NiTl₂F₆ (P3̄m1) by r2SCAN meta-GGA => elastic constant C33 44.10 GPa, elastic constant C44 11.43 GPa